Computed values

We ran PW6B95-D3(BJ)//ωB97X-D3(BJ) on the gas-phase protolysis TaCl5 + CH3SH → Ta(CH3S)Cl4 + HCl (remark: the same calculation in ωB97M-V missed its lab check on activation energies; the saddle lies below the separated products) and found that its activation enthalpy at 298 K (from separated reactants, singlet path) is 14.1 kJ/mol. We ran r2SCAN+rVV10 on the reaction O-TiCl3* + H2O → O-TiCl2(OH)* + HCl (co-reactant's ligand exchange; following O-H* + TiCl4 → O-TiCl3* + HCl; the grafted Ti is bonded to two O of the surface) on hydroxylated m-HfO2(-111) (2.3 terminal OH nm⁻², 2.3 bridging OH nm⁻²) (in-plane supercell area of 1.31 nm²) and found that its highest occupied level of the slab (before the step, relative to vacuum) is -7.77 eV, its lowest unoccupied level of the slab (before the step, relative to vacuum) is -4.37 eV, its highest occupied level of the slab (after the step, with any gaseous product gone, relative to vacuum) is -7.09 eV and its lowest unoccupied level of the slab (after the step, with any gaseous product gone, relative to vacuum) is -3.14 eV. We ran ωB97M-V//ωB97X-D3(BJ) on the gas-phase protolysis TiCpCl3 + HI → TiCpCl2I + HCl (remark: this method missed its lab check on activation energies) and found that its activation enthalpy at 298 K (from separated reactants, singlet path) is 70.6 kJ/mol. We ran r2SCAN+rVV10 + SOC on manganese atom replacing zirconium in a free-standing 1T-ZrSe2 monolayer (remark: such values missed their lab check) and found that its transition level above valence band (+2/0) is -0.75 eV, its transition level below conduction band (+2/0) is 1.44 eV and its transition level relative to the vacuum level (+2/0) is -6.59 eV. We ran r2SCAN with semicore states on an O atom (bonded to 2 In and 2 Ga at 1.91 to 2.44 Å) in amorphous indium-gallium oxide (1:1 In:Ga) (defect-free, melt-quenched sample 6) (remark: such values missed their lab check; a learned potential made the glass; the sign means little, as η is near 1) and found that its quadrupole coupling C_Q of ¹⁷O is -2.29 MHz. We ran r2SCAN+rVV10 on a CuInP2Se6 monolayer isostructural with monolayer CuInP2S6 (with -1% strain applied biaxially, initialized polar and then relaxed, upward dipole) (remark: not checked against measurements) and found that its valence band maximum relative to the vacuum above (at Γ) is -5.521 eV and its conduction band minimum relative to the vacuum above (at Γ) is -4.047 eV. When Zr migration by the vacancy mechanism in NbC (Fm-3m) (on Nb's site, paired with a vacancy of Nb) is calculated with r2SCAN (remark: this method missed its lab check), the activation energy of diffusion at a fixed vacancy concentration is 4.99 eV. When a Co atom (bonded to 3 C, and to 2 Si and 2 Ni of the surface) of intact adsorbed CoCp(CO)2 on clean NiSi(010) (Pnma setting, b the shortest axis) (0.89 nm⁻² coverage) is calculated with r2SCAN ΔSCF on r2SCAN+rVV10 geometries (remark: its lab check passed, but had no case like this; the thin slab distorts; the surface is metastable, as it has a lower form; partly dissociated, with a bond stretched by over 18%; its calibration, in a metal, may not carry over; less sure for a transition metal in a compound), the core-level Co 2p3/2 binding energy (from the Fermi level, calibrated to one measured line) is 779.00 eV.